We ran r²SCAN+U on CrP₃O₉ [Cc, no. 9] and found that its shear modulus is 54 GPa and its Young's modulus is 128 GPa. When PbTi3O7 [P21/m] is calculated with r2SCAN, the shear modulus is 73 GPa and the Young's modulus is 189 GPa. We ran r2SCAN on La₂Ru₂Si₂C [C2/m, no. 12] and found that its shear modulus is 52 GPa and its Young's modulus is 135 GPa. We ran r2SCAN on strontium scandium oxide (Sr₃Sc₄O₉) [R3, no. 146] and found that its shear modulus is 63 GPa and its Young's modulus is 163 GPa. We ran r2SCAN on sodium chromium oxide (Na₂CrO₄) [Cmcm, no. 63] and found that its shear modulus is 22 GPa and its Young's modulus is 57 GPa. When BaW2O4(PO4)2 [P21/c] is calculated with r2SCAN, the shear modulus is 42 GPa and the Young's modulus is 104 GPa. We ran r2SCAN on intermetallic Sc₂Zr₂Co₂In₅ [Pbam, no. 55] and found that its shear modulus is 42 GPa and its Young's modulus is 109 GPa. When BeSnAsP [Cc, no. 9] is calculated with r2SCAN, the shear modulus is 51 GPa and the Young's modulus is 124 GPa. We ran r2SCAN on magnesium scandium chromium selenide (Mg₂ScCr₃Se₈) [R3̄m, no. 166] and found that its shear modulus is 26 GPa and its Young's modulus is 70 GPa. When intermetallic TiCoGa [P6̄2m, no. 189] is calculated with r2SCAN, the shear modulus is 76 GPa and the Young's modulus is 196 GPa. We ran r²SCAN+U on SrCu3Sn4O12 [Im-3] and found that its shear modulus is 99 GPa and its Young's modulus is 254 GPa. We ran r2SCAN on intermetallic WMo₃ [Fm3̄m, no. 225] and found that its shear modulus is 136 GPa and its Young's modulus is 352 GPa. We ran r2SCAN on titanium vanadium germanide (TiV₆Ge) [Pm3̄, no. 200] and found that its shear modulus is 67 GPa and its Young's modulus is 178 GPa. We ran r2SCAN on Ti5Al2C3 [R-3m] and found that its shear modulus is 132 GPa and its Young's modulus is 309 GPa. We ran r²SCAN+rVV10 on Ca3SnTe4 [R-3m] and found that its shear modulus is 27 GPa and its Young's modulus is 66 GPa. When MnSi2O6 [P42/mnm] is calculated with r²SCAN+U, the shear modulus is 190 GPa and the Young's modulus is 467 GPa. We ran r2SCAN on bismuth mercury oxide (BiHgO₃) [R3, no. 146] and found that its shear modulus is 16 GPa and its Young's modulus is 46 GPa. When strontium iron palladium oxide (Sr₂FePdO₆) [R3̄, no. 148] is calculated with r2SCAN, the shear modulus is 40 GPa and the Young's modulus is 110 GPa. When thorium iridium boride (ThIr₃B₂) [P6/mmm, no. 191] is calculated with PBEsol, the shear modulus is 137 GPa and the Young's modulus is 352 GPa. We ran r²SCAN+rVV10 on PbC4O4 [I4/mcm] and found that its shear modulus is 25 GPa and its Young's modulus is 67 GPa. We ran r²SCAN+U on SrCuO₂(O₂) [P1̄, no. 2] and found that its shear modulus is 25 GPa and its Young's modulus is 67 GPa. When zirconium tantalum nitride (Zr₃Ta₃N) [Fd3̄m, no. 227] is calculated with r2SCAN, the shear modulus is 56 GPa and the Young's modulus is 150 GPa. We ran r2SCAN on ThCo2Ga3 [P6/mmm] and found that its shear modulus is 74 GPa and its Young's modulus is 186 GPa. We ran r2SCAN on Mg3HfIr4 [P4/mmm] and found that its shear modulus is 91 GPa and its Young's modulus is 234 GPa. When intermetallic Sr₃Zn₂Bi₄ [C2/m, no. 12] is calculated with r²SCAN+rVV10, the shear modulus is 20 GPa and the Young's modulus is 52 GPa. When scandium vanadium oxide (Sc₂V₃O₈) [C2/m, no. 12] is calculated with r2SCAN, the shear modulus is 77 GPa and the Young's modulus is 203 GPa. When intermetallic PdAg₃ [I4/mmm, no. 139] is calculated with r2SCAN, the shear modulus is 35 GPa and the Young's modulus is 96 GPa. When Dy2PdGa3 [Cm] is calculated with r2SCAN, the shear modulus is 50 GPa and the Young's modulus is 127 GPa. When rubidium mercury tin telluride (Rb₂HgSnTe₄) [I4̄2m, no. 121] is calculated with r²SCAN+rVV10, the shear modulus is 12 GPa and the Young's modulus is 30 GPa. When intermetallic SrCaZn₃ [Cmcm, no. 63] is calculated with r²SCAN+rVV10, the shear modulus is 16 GPa and the Young's modulus is 42 GPa. We ran r²SCAN+rVV10 on barium gallium oxide (BaGa₁₂O₁₉) [P6₃/mmc, no. 194] and found that its shear modulus is 92 GPa and its Young's modulus is 239 GPa. When YTi2Fe9 [P4/mbm] is calculated with r2SCAN, the shear modulus is 74 GPa and the Young's modulus is 187 GPa.